First-principles data

With r2SCAN+rVV10, we obtain for a substitutional Mn impurity at the Sn site (next to 2 Ge and 2 Sn) in Sn<sub>2</sub>Ge<sub>3</sub> [C2] (substitution level 1/12) (remark: doubtful: it includes the strain energy of another functional's geometry) a substitution energy E<sub>sub</sub> of 1.2 eV. With r2SCAN meta-GGA, we obtain for In substituting for Ga in AgCuGa [P-6m2] (1 in 12) a substitution energy E<sub>sub</sub> of 0.3 eV. Calculations on a substitutional P impurity at the Te site (site 3 of 4) in MgZn<sub>6</sub>S<sub>3</sub>Te<sub>4</sub> [Cm] (substitution level 1/12) with HSE06 hybrid DFT (remark: doubtful: it includes the strain energy of another functional's geometry) yield a substitution energy E<sub>sub</sub> of 1.6 eV. With optB88-vdW, we obtain for a substitutional Bi impurity at the Co site in HfCoSi [Pnma] (substitution level 1/8) (remark: doubtful: it includes the strain energy of another functional's geometry) a substitution energy E<sub>sub</sub> of 4.7 eV. With PET-OMAD-S (machine-learned potential), we obtain for a substitutional Cu impurity at the Ag site in 2H delafossite AgAlO<sub>2</sub> (substitution level 1/8) a substitution energy E<sub>sub</sub> of -0.2 eV. Calculations on a substitutional Bi impurity at the Sn site in BaAu<sub>2</sub>SnS<sub>4</sub> [C222<sub>1</sub>] (substitution level 1/4) with HSE06 hybrid DFT (remark: doubtful: it includes the strain energy of another functional's geometry) yield a substitution energy E<sub>sub</sub> of 1.7 eV. With vdW-DF2, we obtain for Ge substituting for In in Cd2In3AlO8 [R-3m] (1 in 6) (remark: doubtful: it includes the strain energy of another functional's geometry) a substitution energy E<sub>sub</sub> of 0.7 eV. With r2SCAN meta-GGA, we obtain for a substitutional Br impurity at the Te site in Ag<sub>2</sub>HgGeS<sub>2</sub>Te<sub>2</sub> [Fmm2] (substitution level 1/8) (remark: doubtful: it includes the strain energy of another functional's geometry) a substitution energy E<sub>sub</sub> of -0.1 eV. With r2SCAN meta-GGA, we obtain for Hf substituting for Ca in CaMgSb [I4/mmm] (1 in 18) (remark: doubtful) a substitution energy E<sub>sub</sub> of 2.1 eV. Calculations on a substitutional Sn impurity at the Sc site (site 4 of 4) in YSc<sub>4</sub>AlN<sub>6</sub> [Pm] (substitution level 1/16) with HSE06 hybrid DFT (remark: doubtful: it includes the strain energy of another functional's geometry) yield a substitution energy E<sub>sub</sub> of 5.5 eV. Calculations on a substitutional Rh impurity at the Co site in Zr<sub>4</sub>CoP [P4/mcc] (substitution level 1/4) with DFT (PBEsol) yield a substitution energy E<sub>sub</sub> of -0.8 eV. With rev-vdW-DF2, we obtain for As substituting for S (site 2 of 8) in Hf4ZrS8Te2 [P3m1] (1 in 24) (remark: doubtful: it includes the strain energy of another functional's geometry) a substitution energy E<sub>sub</sub> of 2.8 eV. With DFT-LDA, we obtain for a substitutional Bi impurity at the Te site (site 1 of 2) in Y<sub>4</sub>SiGeTe<sub>2</sub> [P2/m] (substitution level 1/8) (remark: doubtful: it includes the strain energy of another functional's geometry) a substitution energy E<sub>sub</sub> of 1.6 eV. With r2SCAN meta-GGA, we obtain for a substitutional Mn impurity at the W site in ReO3-type WO<sub>3</sub> (substitution level 1/8) a substitution energy E<sub>sub</sub> of 6.0 eV. Calculations on a substitutional Cu impurity at the Fe site (next to 4 Co, 4 Fe, 2 Ni and 2 Pt) in Fe<sub>4</sub>CoPtNi<sub>2</sub> [Pmm2] (substitution level 1/16) with vdW-DF (remark: doubtful: it includes the strain energy of another functional's geometry) yield a substitution energy E<sub>sub</sub> of 0.4 eV. Calculations on Sn substituting for Hf (10-fold site) in Hf3Te2 [I4/mmm] (1 in 15) with optB88-vdW (remark: doubtful: it includes the strain energy of another functional's geometry) yield a substitution energy E<sub>sub</sub> of 1.2 eV. Calculations on Ge substituting for Si in Mn2Ni3Si [P63/mmc] (1 in 6) with MACE-MPA-0 (machine-learned potential) yield a substitution energy E<sub>sub</sub> of 0.9 eV. Calculations on Br substituting for Te in Y2TeSe [P4mm] (1 in 8) with HSE06 hybrid DFT yield a substitution energy E<sub>sub</sub> of 0.7 eV. Calculations on a substitutional Sr impurity at the Rh site in L12 TiRh<sub>3</sub> (substitution level 1/24) with DFT (PBEsol) yield a substitution energy E<sub>sub</sub> of 3.5 eV. Calculations on a substitutional Sc impurity at the In site (site 2 of 2) in CdIn<sub>2</sub>Se<sub>4</sub> [Fmm2] (substitution level 1/8) with DFT-LDA (remark: doubtful: it includes the strain energy of another functional's geometry) yield a substitution energy E<sub>sub</sub> of -2.1 eV. With r2SCAN+D3(BJ), we obtain for a substitutional Si impurity at the Se site (6-fold site) in Sb<sub>2</sub>Se<sub>2</sub>Te [R3m] (substitution level 1/14) a substitution energy E<sub>sub</sub> of 2.2 eV. With MACE-MPA-0 (machine-learned potential), we obtain for a substitutional Nb impurity at the Si site in tetragonal Pt<sub>2</sub>Si (substitution level 1/8) (remark: doubtful: it relaxed to a cell whose proportions differ from the given one's by over 8%) a substitution energy E<sub>sub</sub> of 1.5 eV. Calculations on Ta substituting for Ti in Ti3Nb2Ge3 [P63/mcm] (1 in 12) with OFR2 (remark: doubtful: it includes the strain energy of another functional's geometry) yield a substitution energy E<sub>sub</sub> of 0.8 eV. With r2SCAN+D3(BJ), we obtain for a substitutional In impurity at the Hg site (site 4 of 4) in Hg<sub>4</sub>Zn<sub>3</sub>Te<sub>7</sub> [Cm] (substitution level 1/12) (remark: doubtful) a substitution energy E<sub>sub</sub> of 0.1 eV. With rev-vdW-DF2, we obtain for Br substituting for O (site 4 of 4) in C2HO2 [P21/m] (1 in 16) a substitution energy E<sub>sub</sub> of 3.9 eV. With HSE06 hybrid DFT, we obtain for a substitutional Sn impurity at the Sb site (4-fold site) in Sr<sub>2</sub>Ir<sub>4</sub>InSb<sub>3</sub> [C222] (substitution level 1/9) a substitution energy E<sub>sub</sub> of 0.3 eV. Calculations on a substitutional Cu impurity at the Pd site in CaMg<sub>8</sub>Pd<sub>4</sub> [C2/m] (substitution level 1/8) with r2SCAN meta-GGA yield a substitution energy E<sub>sub</sub> of 1.3 eV. With SevenNet-l3i5 (machine-learned potential), we obtain for a substitutional Mo impurity at the Ta site in a sheet of PtTa<sub>2</sub>Se<sub>6</sub> (substitution level 1/6) a substitution energy E<sub>sub</sub> of 1.1 eV. Calculations on a substitutional Zn impurity at the Ga site in Ba<sub>2</sub>Pt<sub>5</sub>Ga<sub>4</sub> [Fmmm] (substitution level 1/12) with PET-OMat-S (machine-learned potential) yield a substitution energy E<sub>sub</sub> of 0.3 eV. Calculations on a substitutional Hf impurity at the Ta site in TaWMo<sub>4</sub>Al<sub>2</sub> [R-3m] (substitution level 1/4) with r2SCAN+SOC yield a substitution energy E<sub>sub</sub> of 0.6 eV. With r2SCAN+rVV10, we obtain for a substitutional Pt impurity at the Ir site (site 1 of 2) in Zr<sub>2</sub>MnIr<sub>2</sub>CuAl<sub>2</sub> [P-4m2] (substitution level 1/8) a substitution energy E<sub>sub</sub> of -0.1 eV. Calculations on Sn substituting for In in Zr3InC [Cmcm] (1 in 6) with r2SCAN meta-GGA yield a substitution energy E<sub>sub</sub> of -0.6 eV.